reaction Rh(CH2CHCHCH2)(Cp)* → Rh(Cp)* + CH2CHCHCH2* on Rh(111) precovered with 1.9 (Cp) per nm², slab cell with a surface area of 1.57 nm²; optB88-vdW//rev-vdW-DF2 (remark: the same calculation in rev-vdW-DF2 missed its lab check on clean surfaces' barriers; the barrier may be too high, as the path starts above the reactants' lowest state; DFT didn't follow the whole path; the clean surface's value is doubtful; it binds differently on the clean surface); energy of the transition state less that on the clean surface, both relative to the gas: 1.92 eV
3C-SiC, B-on-C substitution adjacent to an Al-on-Si substitution, 3C polytype, charge -1, spin 1/2, about C3v symmetry, nucleus: B with 3 Si at 1.91 Å and 1 Al at 2.13 Å, part of the defect and with the most spin; PBEsol on HSE06 geometries; isotropic ¹¹B hyperfine coupling a: 18.4 MHz; axial ¹¹B hyperfine coupling b (A∥ = a + 2b): 26.9 MHz; quadrupole coupling eQVzz/h of ¹¹B: 2.07 MHz; net spin on the atom (in its Voronoi cell): 0.413 electrons